| compound | symmetry | case | functional | remark | result |
|---|---|---|---|---|---|
| cobalt monosilicide (CoSi) | P2₁3, no. 198 | free-standing (100) nanofilm (thickness 1.75 nm), 32 atomic layers, Co/Si termination on both surfaces, each cut 0.87 Å above the next Co/Si layer, ordered N adlayer on the top surface at 5.2 atoms/nm², T = 300 K, transport along the lower-conductance in-plane <100> direction | PBEsol on rescaled r2SCAN geometries | not checked against measurements; functionals differ widely on its moments | width-normalized ballistic conductance at ΔEF = -0.2 eV 5.06 G₀/nm; width-normalized ballistic conductance at ΔEF = -0.1 eV 4.13 G₀/nm; width-normalized ballistic conductance at ΔEF = +0.1 eV 3.78 G₀/nm; width-normalized ballistic conductance at ΔEF = +0.2 eV 3.31 G₀/nm |
| amorphous In-Ga-Zn oxide (In:Ga:Zn = 4:1:1) | - | In atom (bonded to 5 O; 3.89 Å from the defect) at an O vacancy holding one H (charge -1; as H on metal; the missing O was bonded to 4 In; nearest metals In at 1.9 Å, In at 1.9 Å, In at 2.2 Å, In at 2.7 Å and In at 3.9 Å) | r2SCAN | such values missed their lab check, which had only other elements; a learned potential made the glass; it may ionize in a larger cell; metals trap two of the electrons, and in HSE06 such forms are almost never as stable as charge +1 | ¹¹⁵In nuclear quadrupole coupling constant (C_Q) 376 MHz; asymmetry parameter η of the electric field gradient tensor 0.12 |
| lanthanum- and cerium-doped Pca2_1 Hf₀.₅Zr₀.₅O₂ with the two dopants on 6.25% and 3.12% of the cation sites respectively and 1.56% of the O sites vacant for charge compensation | - | zero external stress, single Zr₁₅Hf₁₄La₂CeO₆₃ SQS cell, concerted ferroelectric switching via tetragonal geometry | HSE06 on r2SCAN+rVV10 geometries | the tetragonal structure is distorted | calculated VBM–CBM gap (at the transition state) 4.0 eV |
| antipolar o-ZrO₂ (211) film (Pbca, freestanding, 5 cation layers thick) | - | Miller indices referred to a 10.1 × 5.3 × 5.1 Å cell, NH substituted for O, 4 per 91 Å² surface cell on each side | r2SCAN+rVV10 | not checked against measurements; sensitive to the arrangement of H | abs(E_vac(top face) − E_vac(bottom face)) 0.00 eV; change in ionization potential relative to the bare film (from the bulk VBM, averaged over both surfaces) -0.87 eV |
| indium zinc oxide (amorphous, 1 In per 5 Zn) | - | O atom (neighbours Zn at 1.90 Å (which has 4 O), Zn at 1.92 Å (4 O), Zn at 2.00 Å (3 O), Zn at 2.00 Å (4 O); 2.61 Å from the defect) at an O vacancy (charge 0; the missing O was bonded to 4 Zn; nearest metals Zn at 1.6 Å, Zn at 1.7 Å, Zn at 1.8 Å, Zn at 2.5 Å and In at 3.0 Å) | HSE06 on r2SCAN geometries | such values missed their lab check; a learned potential made the glass; it may ionize in a larger cell | ¹⁷O QCC (C_Q) -1.36 MHz; asymmetry parameter η of the electric field gradient tensor 0.81 |
| gas-phase ligand exchange Al(CH3)2Cl + Si(CH3)3(N(CH3)2) → Al(N(CH3)2)(CH3)Cl + Si(CH3)4 | - | - | transition-state theory with Eckart tunneling on ωB97M-V//ωB97X-D3(BJ) | not checked against measurements | decadic logarithm of the fraction of reactive collisions in the infinite-pressure limit at 100 °C -16.8; decadic logarithm of the fraction of reactive collisions in the infinite-pressure limit at 200 °C -15.1; decadic logarithm of the fraction of reactive collisions in the infinite-pressure limit at 300 °C -13.9; decadic logarithm of the fraction of reactive collisions in the infinite-pressure limit at 400 °C -13.0 |
| 4H-SiC | P63mc | Ir on Si's site, 4H polytype, charge 0, spin 1/2, on the hexagonal site of Si, about Cs symmetry, nucleus: C with 3 Si at 1.84 to 1.86 Å and 1 Ir at 2.05 Å, 2.05 Å from the atom with the most spin | r2SCAN on HSE06 geometries | in a test radical the isotropic part was over 25% off the all-electron value | isotropic ¹³C hyperfine coupling constant 37.2 MHz; ¹³C anisotropic hyperfine parameter b (A∥ = a + 2b) 13.3 MHz |
| zinc-blende ZnS(110), with one H2S for each top Zn, a third of them split into SH and H | - | recoil ejection of H2S from the surface, one run with H₂S recoiling as a unit at an initial 0.8605 eV along the outward normal, bound to the surface by 1 S–Zn bond, its S starting 0.76 Å below the uppermost atom, 1.22 nm² supercell at 0 K | r2SCAN molecular dynamics | - | restoring force on the H₂S group at t = 24.99 fs 0.55 eV/Å; restoring force on the H₂S group at t = 53.59 fs 0.43 eV/Å; restoring force on the H₂S group at t = 90.99 fs 0.25 eV/Å; restoring force on the H₂S group at t = 137.19 fs 0.13 eV/Å; restoring force on the H₂S group at t = 194.39 fs 0.03 eV/Å |